Computed values

r2SCAN predicts that Sr₃BSbO₃ (space group P6₃/mmc) has an electron effective mass m* of 0.79 m_e.
r2SCAN gives Ca2LaTaO6 (space group C2/m) an electron effective mass m* of 0.81 m_e.